{"compound": "AlGaF6", "space_group": "R-3", "system": "+0.75% biaxial strain in the (0001) plane", "method": "PBE+D3", "energy relative to the unstrained structure [meV atom⁻¹]": 0.205, "mean in-plane normal stress in the tension-positive convention [GPa]": 0.393}
{"compound": "NbMoO5 (niobium molybdenum oxide)", "space_group": "Amm2", "system": "(010)-plane biaxial strain: -1%", "method": "PET-OMat-S (machine-learned potential)", "energy relative to the unstrained structure [meV atom⁻¹]": 3.435, "mean in-plane normal stress in the tension-positive convention [GPa]": -3.931}
{"compound": "Ni3Ga2Sn2", "space_group": "Cm", "system": "-1% uniaxial strain along [100]", "method": "MACE-MPA-0 (machine-learned potential)", "energy relative to the unstrained structure [meV atom⁻¹]": 0.434, "uniaxial tensile stress (negative in compression) [GPa]": -0.836}
{"compound": "ordered Ge0.25Si0.75", "space_group": "P2/m", "system": "(100)-plane biaxial strain: -2.4%", "method": "DFT-r2SCAN", "energy relative to the unstrained structure [meV atom⁻¹]": 17.35, "mean in-plane normal stress in the tension-positive convention [GPa]": -5.774}
{"compound": "greenockite (cadmium monosulfide)", "system": "(0001)-plane biaxial strain: -1.2%", "method": "DFT (LDA)", "energy relative to the unstrained structure [meV atom⁻¹]": 2.327, "mean in-plane normal stress in the tension-positive convention [GPa]": -1.262}
{"compound": "dilithium oxide", "space_group": "Fm-3m", "system": "(001) in-plane biaxial strain of +3.6%, no out-of-plane cell relaxation", "method": "DFT-PBE", "energy relative to the unstrained structure [meV atom⁻¹]": 12.77, "mean in-plane normal stress in the tension-positive convention [GPa]": 7.009}
{"compound": "TiTa3NbC5 (titanium tantalum niobium carbide)", "space_group": "R3m", "system": "under uniaxial strain of -1% in the [0001] direction", "method": "PET-OMat-S (machine-learned potential)", "energy relative to the unstrained structure [meV atom⁻¹]": 1.311, "uniaxial tensile stress (negative in compression) [GPa]": -3.777}
{"compound": "ordered Hf0.5Zr0.5Cl4", "space_group": "P2", "system": "(001)-plane biaxial strain: +1.5%", "method": "r2SCAN+D3(BJ)", "energy relative to the unstrained structure [meV atom⁻¹]": 0.863, "mean in-plane normal stress in the tension-positive convention [GPa]": 0.519}
{"compound": "TaNbO5 (tantalum niobium oxide)", "space_group": "Pmc21", "system": "(010) in-plane biaxial strain of +2.4%, no out-of-plane cell relaxation", "method": "PET-MAD-S 1.6 (machine-learned potential)", "energy relative to the unstrained structure [meV atom⁻¹]": 8.771, "mean in-plane normal stress in the tension-positive convention [GPa]": 3.671}
{"compound": "beta-quartz silicon(IV) oxide", "system": "(10-10) in-plane biaxial strain of +2.4%, no out-of-plane cell relaxation", "method": "non-SCC DFTB (tight binding)", "energy relative to the unstrained structure [meV atom⁻¹]": 15.48, "mean in-plane normal stress in the tension-positive convention [GPa]": 7.617}
{"compound": "ZrWMo4N6", "space_group": "P3m1", "system": "+1.5% uniaxial strain along [1-100]", "method": "CHGNet 0.3.0 (machine-learned potential)", "energy relative to the unstrained structure [meV atom⁻¹]": 0.710, "uniaxial tensile stress (negative in compression) [GPa]": 1.825}
{"compound": "O3-sodium cobalt oxide", "space_group": "R-3m", "system": "uniaxial [0001] strain of -4.5%, laterally clamped", "method": "DFT (LDA)", "energy relative to the unstrained structure [meV atom⁻¹]": 14.94, "uniaxial tensile stress (negative in compression) [GPa]": -12.21}
{"compound": "Sn2CSiO8", "space_group": "C2", "system": "+1% biaxial strain in the (100) plane", "method": "DFT-PBE", "energy relative to the unstrained structure [meV atom⁻¹]": 0.179, "mean in-plane normal stress in the tension-positive convention [GPa]": 0.436}
{"compound": "ordered Ta0.25Nb0.75Bi", "space_group": "Pmm2", "system": "under uniaxial strain of +2% in the [001] direction", "method": "DFT-PBE", "energy relative to the unstrained structure [meV atom⁻¹]": 2.105, "uniaxial tensile stress (negative in compression) [GPa]": 1.470}
{"compound": "CeLaCo2Si2 (cerium lanthanum cobalt silicide)", "space_group": "P4mm", "system": "(001)-plane biaxial strain: +1%", "method": "PET-OMat-S (machine-learned potential)", "energy relative to the unstrained structure [meV atom⁻¹]": 1.980, "mean in-plane normal stress in the tension-positive convention [GPa]": 1.481}
{"compound": "2H-tungsten(IV) selenide", "space_group": "P63/mmc", "system": "(0001) in-plane biaxial strain of +2%, no out-of-plane cell relaxation", "method": "r2SCAN+rVV10", "energy relative to the unstrained structure [meV atom⁻¹]": 11.75, "mean in-plane normal stress in the tension-positive convention [GPa]": 4.479}
{"compound": "ordered Zr0.5Ti0.5O2", "space_group": "Pmn21", "system": "(010)-plane biaxial strain: +1.6%", "method": "PET-OMat-S+D3(BJ) (machine-learned potential)", "energy relative to the unstrained structure [meV atom⁻¹]": 5.197, "mean in-plane normal stress in the tension-positive convention [GPa]": 2.662}
{"compound": "Rb2MnSe2", "space_group": "Ibam", "system": "+2.4% biaxial strain in the (100) plane, other dimensions held", "method": "PET-OMat-S (machine-learned potential)", "energy relative to the unstrained structure [meV atom⁻¹]": 5.070, "mean in-plane normal stress in the tension-positive convention [GPa]": 0.931}
{"compound": "Ba2ZrNbO6 (barium zirconium niobium oxide)", "space_group": "P4/mmm", "system": "uniaxial [100] strain of +2%, laterally clamped", "method": "MACE-MPA-0 (machine-learned potential)", "energy relative to the unstrained structure [meV atom⁻¹]": 4.893, "uniaxial tensile stress (negative in compression) [GPa]": 5.082}
{"compound": "CdHgAsBr", "space_group": "R3m", "system": "under uniaxial strain of -3.6% in the [0001] direction", "method": "DFT-PBE", "energy relative to the unstrained structure [meV atom⁻¹]": 5.686, "uniaxial tensile stress (negative in compression) [GPa]": -1.492}
{"compound": "PtNiSi2 (platinum nickel silicide)", "space_group": "P21", "system": "(001)-plane biaxial strain: +3%", "method": "DFT-PBEsol", "remark": "doubtful", "energy relative to the unstrained structure [meV atom⁻¹]": 13.62}
{"compound": "PbGa2O4 (lead gallium oxide)", "space_group": "Cc", "system": "(001)-plane biaxial strain: -0.75%", "method": "DFT-PBE", "energy relative to the unstrained structure [meV atom⁻¹]": 0.855, "mean in-plane normal stress in the tension-positive convention [GPa]": -0.942}
{"compound": "RbGaO2", "space_group": "Fd-3m", "system": "-1% biaxial strain in the (001) plane", "method": "DFT (LDA)", "energy relative to the unstrained structure [meV atom⁻¹]": 0.414, "mean in-plane normal stress in the tension-positive convention [GPa]": -0.370}
{"compound": "barium indium niobate", "space_group": "P4/mmm", "system": "(001)-plane biaxial strain: -0.5%", "method": "SevenNet-l3i5 (machine-learned potential)", "energy relative to the unstrained structure [meV atom⁻¹]": 0.670, "mean in-plane normal stress in the tension-positive convention [GPa]": -1.440}